{"compound": "Ba₆PtSb₂", "space_group": "P31m", "system": "P at the Sb position (P(Sb)), on 1 of 6 sublattice sites", "method": "r2SCAN meta-GGA", "substitution energy [eV]": 0.39}
{"compound": "Ag₇In₃", "space_group": "C2/m", "method": "SevenNet-l3i5 (machine-learned potential)", "ΔE_f [eV per atom]": -0.04}
{"compound": "TaPtZn₂", "space_group": "P4mm", "method": "vdW-DF3-opt1", "average DOS within approximately ±0.2 eV of the Fermi level [states/eV per atom]": 0.333, "Fermi-surface average of v_F [10⁵ m/s]": 5.364}
{"compound": "Mg₃ScRu₂Ir₂Zn₄", "space_group": "Cm", "method": "r2SCAN meta-GGA", "ΔE_f [eV per atom]": -0.31}
{"compound": "Sr₂Mg₃CdSb₂Bi₂", "space_group": "Cm", "method": "r2SCAN meta-GGA", "mass per unit volume [g cm⁻³]": 5.425, "average nearest-neighbor distance ⟨d_NN⟩ [Å]": 3.004, "a [Å]": 17.89, "b lattice parameter [Å]": 4.773, "cell length c [Å]": 8.262, "interaxial angle β in the conventional cell [°]": 117.5}
{"compound": "TaNbN", "space_group": "P3̄m1", "system": "W at the Nb position (W(Nb)), on 1 of 8 sublattice sites", "method": "r2SCAN-L", "average DOS within approximately ±0.4 eV of the Fermi level [states/eV per atom]": 0.463}
{"compound": "CaCuBi₂", "space_group": "P4/nmm", "system": "Sb at the Bi position (Sb(Bi)) (8-fold site), on 1 of 16 sublattice sites", "method": "optPBE-vdW", "remark": "doubtful: it includes the strain energy of another functional's geometry", "substitution energy [eV]": -0.09}
{"compound": "BeZnCd₈S₄Te₆", "space_group": "Pm", "method": "r2SCAN meta-GGA", "mean atomic volume [Å³ per atom]": 29.2}
{"compound": "Sn₂GeSi", "space_group": "I4̄2d", "system": "neutral Si on the Ge site (Si(Ge)), 32-site supercell, all Δμ = 0 relative to the elemental phases", "method": "MS1", "remark": "doubtful: it includes the strain energy of another functional's geometry", "defect formation energy [eV]": 0.30}
{"compound": "AgCu₂Cl₄", "space_group": "P4̄2m", "system": "neutral Cu vacancy defect (Vac(Cu)), calculated in a cell of 28 atoms", "method": "HSE06 hybrid DFT", "net spin magnetization integrated over the cell [Bohr magnetons]": 5}
{"compound": "galena (lead monosulfide)", "experiment": "C44 = 24.8 GPa (cubic), Poisson's ratio = 0.267 (isotropic-solid value), longitudinal speed of sound = 3450 m/s, or 3.45 km/s (300 K, ultrasonic pulse-echo), transverse speed of sound = 1910 m/s (NaCl type), Debye temperature = 229 K (from elastic constants)", "method": "PET-OMat-S (machine-learned potential)", "second-order elastic constant C44 [GPa]": 41.07, "ν_H": 0.272, "longitudinal wave speed c_L in a polycrystal [km s⁻¹]": 3.384, "v_t (polycrystal) [km s⁻¹]": 1.893, "Debye temperature (elastic) [K]": 209.0}
{"compound": "LaSAt", "space_group": "R3̄m", "system": "neutral native La interstitial (Laᵢ), 24-site supercell, all Δμ = 0 relative to the elemental phases", "method": "r2SCAN+D3(BJ)", "defect formation energy [eV]": 1.01}
{"compound": "Rb₂KTlBr₄", "space_group": "P2/m", "system": "neutral Rb vacancy defect (Vac(Rb)) (site 1 of 2), calculated in a cell of 32 atoms", "method": "r2SCAN meta-GGA", "calculated largest eigenvalue gap in the neighborhood of the Fermi level [eV]": 3.848, "calculated E_LUMO − E_HOMO [eV]": 0.020}
{"compound": "Ca2Rh2In7Sn", "space_group": "Pmm2", "system": "middle pair", "method": "HSE06 hybrid DFT", "average DOS within approximately ±0.4 eV of the Fermi level [states/eV per atom]": 0.202}
{"compound": "Sc₄NS", "space_group": "C2/m", "system": "(010) slab, 5.0 Å thick film", "method": "PET-OMat-S (machine-learned potential)", "surface energy σ [J/m^2]": 1.24}
{"compound": "La₂CoSi", "space_group": "R3m", "method": "r2SCAN meta-GGA", "calculated VBM–CBM gap [eV]": 0.00}